Simulation summary

Calculations on Mg6CoSn2 (P-62m) with r2SCAN yield a density of states within about 0.4 eV of the Fermi level of 0.415 states/eV per atom.

With AM05, we obtain for Ga substituting for Si in CdSnSiO5 (C2/c) (1 in 4) a calculated widest gap near the Fermi level of 2.156 eV and a calculated gap between filled and empty levels of 0.052 eV.

Calculations on SrLaSi3 (Cmcm) with r2SCAN yield a lattice constant a of 4.610 Å, a lattice constant b of 25.56 Å and a lattice constant c of 4.048 Å.

With PBEsol, we obtain for vanadium on the molybdenum site in Mo2Cr3Fe (R-3m) (on 1 of 8 sublattice sites) a density of states within about 0.4 eV of the Fermi level of 1.379 states/eV per atom.